{"compound": "ZnSe", "space_group": "P3m1", "system": "+3% biaxial strain in the (0001) plane", "method": "DFT-PBEsol", "E(ε) − E(0) [meV atom⁻¹]": 15.57, "direction-averaged in-plane stress σip (positive for tension) [GPa]": 3.567}
{"compound": "MgCd2Zn3O6", "space_group": "P3m1, no. 156", "method": "mBJ", "electron effective mass [mₑ]": 0.42}
{"compound": "Ac3O4Br", "space_group": "P4/mmm, no. 123", "method": "DFT-PBEsol", "calculated minimum direct energy gap [eV]": 2.561}
{"compound": "Co2NiSn3", "space_group": "C2/m, no. 12", "system": "using the Co2NiAl3 cell parameters", "method": "PET-OMat-S (machine-learned potential)", "lowest zone-centre optic mode frequency (negative when imaginary) [cm-1]": 95.99}